DFT results

A-La2O3, Hf_La defect, net charge +1, at the O lattice position having 4 La atoms 2.37 to 2.45 Å away
functional: DFT (r2SCAN)
remark: such values missed their lab check, which had only other elements
initial-state EB(defective) − EB(pristine) for La 3d, averaged over 3 atoms 2.6 Å from the defect center: 0.08 eV
initial-state ΔEB(La 3d), defective minus perfect crystal, for a single atom 4.2 Å from the defect centre (lower signed value of 2 site types there): 0.04 eV
La 3d BE shift vs. defect-free bulk in the initial-state approximation (single atom 4.2 Å from the defect centre, higher-valued of 2 environments at this distance): 0.29 eV
initial-state EB(defective) − EB(pristine) for La 3d, averaged over 4 atoms 4.3 Å from the defect center: 0.29 eV
defect-induced change in the 3d binding energy of one lanthanum atom 5.4 Å from the center of the defect (initial-state model, relative to the perfect crystal): -0.13 eV

zinc-blende GaAs (F-43m, cubic), O_As–Be_Ga, charge -1, spin 1/2, about Cs symmetry, nucleus: As with 4 Ga at 2.44 to 2.46 Å, 2.46 Å from the atom with the most spin, mean of 2 alike
functional: PBEsol on HSE06 geometries
remark: this charge is never the stable one
⁷⁵As nuclear quadrupole coupling constant: 25.0 MHz
spin-up minus spin-down electron count in the atom's Voronoi cell: 0.044 electrons

InGaZnO4 in the amorphous state, one Kr atom, most favorable site in one cell, center to nearest glass atom 2.27 Å before insertion, shortest contact after insertion 2.65 Å for Kr–Zn
functional: r2SCAN on r2SCAN+rVV10 geometries
remark: not checked against measurements; a learned potential made the glass; bonds of the glass change
gas insertion energy E_ins (w.r.t. the free gas, negative for binding): 2.10 eV

CH3 loss from SiH(CH3)3* to give SiH(CH3)2* and CH3* on Ir(111) with a pre-existing adlayer of 7.8 CH3 per nm², supercell area of 1.03 nm²
functional: harmonic transition-state theory on rev-vdW-DF2
remark: this method missed its lab check on clean surfaces' barriers; only an estimate, as no saddle converged; may be too fast, as any rise to the separated fragments isn't counted
200 °C forward rate constant, log10(k/s⁻¹): -19.5
300 °C forward rate constant, log10(k/s⁻¹): -14.2
400 °C forward rate constant, log10(k/s⁻¹): -10.4
log10 of the reactive sticking coefficient at 300 °C, neglecting site blocking by the layer: -27.1

gas-phase protolysis Nb((CH3)3CN)(N(CH3)2)3 + CH3CH(CH3)OH → Nb(CH3CH(CH3)O)((CH3)3CN)(N(CH3)2)2 + HN(CH3)2
functional: ωB97M-V//ωB97X-D3(BJ)
remark: this method missed its lab check on transition metals' reaction enthalpies
ΔHr(T = 298 K): -65.1 kJ/mol
ΔGr at 1 bar and 100 °C: -64.9 kJ/mol
ΔGr at 1 bar and 200 °C: -64.0 kJ/mol
ΔGr at 1 bar and 300 °C: -62.8 kJ/mol
ΔGr at 1 bar and 400 °C: -61.6 kJ/mol

TaN (P-62m), interstitial In
functional: RPBE on r2SCAN geometries
remark: not checked against measurements; may not be converged with the cell's size; it pushes an atom of N off its site
dissolution energy of In, referenced to bulk In: 11.44 eV

(10-10) surface of LaCl3, top La atom (originally bonded to 8 Cl) carrying 1 en (en = ethylenediamine), 1.96 nm² supercell
functional: r2SCAN+rVV10
Bader atomic charge of La: 2.14 e
Q_Bader(ligands, total): 0.15 e
outward shift of the La atom: 0.19 Å
d_min(La–surface): 2.95 Å
number of remaining La–surface bonds: 7

amorphous In-Ga-Zn oxide (In:Ga:Zn = 5:1:3), O atom (bonded to 1 In, 1 Ga and 2 Zn; to 1 Ga and 2 Zn without the defect; 2.74 Å from the defect) at an O vacancy holding one H (charge -1; as H on metal; the missing O was bonded to 2 In and 2 Zn; nearest metals In at 1.6 Å, In at 2.0 Å, Zn at 2.1 Å, Zn at 3.2 Å and Zn at 3.5 Å)
functional: DFT (r2SCAN)
remark: not checked against measurements; a learned potential made the glass; metals trap two of the electrons, and in HSE06 such forms are almost never as stable as charge +1; without the cell's charged background, about 0.2 eV higher per unit of positive charge; with the core hole its sign may differ
O 1s BE shift (initial state only) vs. mean O BE of the defect-free film: 0.03 eV
initial-state contribution to the O 1s binding energy shift, referenced to the same atom with no defect present: -0.43 eV

a-GaZnO (Ga:Zn = 1:5), O atom (bonded to 1 Ga and 3 Zn; 3.78 Å from the defect) at an O vacancy holding one H (charge -1; as H on metal; the missing O was bonded to 1 Ga and 3 Zn; nearest metals Ga at 1.6 Å, Zn at 1.8 Å, Zn at 2.1 Å, Zn at 2.7 Å and Ga at 3.2 Å)
functional: HSE06 on r2SCAN geometries
remark: such values missed their lab check; a learned potential made the glass; metals trap two of the electrons, and in HSE06 such forms are almost never as stable as charge +1
¹⁷O quadrupolar coupling constant C_Q: 1.34 MHz

PbZrO3 (Pbam, orthorhombic), Li_i defect
functional: hybrid DFT (HSE06)
remark: this charge state isn't settled
Li–O nearest-neighbour bond length for charge -1: 1.97 Å

cubic diamond (C), Ag_C defect, N↑ − N↓ equivalent to 3 μB at q = 0 and 2 μB at q = -1
functional: DD-r2SCAN
remark: the spin is unsure; such values missed their lab check
vertical emission energy for recombination of a conduction band electron with the defect in charge state 0: 1.90 eV
vertical absorption energy for exciting an electron from the defect at charge -1 to the conduction band: 2.17 eV
Eem for hole capture at q = -1 (vertical, if radiative): 3.41 eV
vertical valence-band-to-defect transition energy, initial charge 0: 3.68 eV

surface reaction CH3CH2OH* → CH3CH2O* + H* over Ru(0001) in the presence of 2.5 adsorbed acac groups per nm², 1.59 nm² cell, acac: acetylacetonate
functional: rev-vdW-DF2
remark: this method missed its lab check on clean surfaces' barriers; an adsorbed state may be short-lived; the barrier may be too high, as the path starts above the reactants' lowest state
reverse activation barrier from the separately adsorbed products: 1.33 eV

SiO2 on Si(001) under 1.5% biaxial compression, Si atom (bonded to 3 Si at 2.37 Å; 2.2 Å from the defect's centre; 3.3 Å into the Si from the interface) at a Si vacancy (charge -2; 2.1 Å into the Si from the interface) in a stack
functional: HSE06 ΔSCF
remark: atoms' shifts narrowly missed their lab check; one small model of the interface; the frozen core made Si's shifts 12% too large in test molecules
defect-induced shift in the Si 2p binding energy of the same atom: -1.56 eV

gaseous RhCp(CO)(thf), name: carbonyl(cyclopentadienyl)(tetrahydrofuran)rhodium
functional: ωB97M-V without VV10//ωB97X-D3(BJ)
remark: not checked against measurements
mean static electronic polarizability ⟨α⟩: 22.8 Å^3

a-InGaO (In:Ga = 1:1), In atom (bonded to 6 O; 2.87 Å from the defect) at interstitial H (charge +1; as a hydroxyl; nearest metals Ga at 2.3 Å, Ga at 2.4 Å, Ga at 2.7 Å, Ga at 2.8 Å and In at 2.9 Å)
functional: DFT (r2SCAN)
remark: such values missed their lab check, which had only other elements; a learned potential made the glass
¹¹⁵In NQCC (C_Q): 154 MHz
quadrupolar asymmetry parameter ηQ: 0.40

a-InZnO (In:Zn = 2:1), In atom (bonded to 5 O; 3.75 Å from the defect) at an O vacancy holding one H (charge +1; as H on metal; the missing O was bonded to 4 In and 1 Zn; nearest metals Zn at 2.1 Å, In at 2.3 Å, In at 2.3 Å, In at 2.5 Å and In at 2.7 Å)
functional: LAK on r2SCAN geometries
remark: such values missed their lab check, which had only other elements; a learned potential made the glass
¹¹⁵In NQCC (C_Q): -213 MHz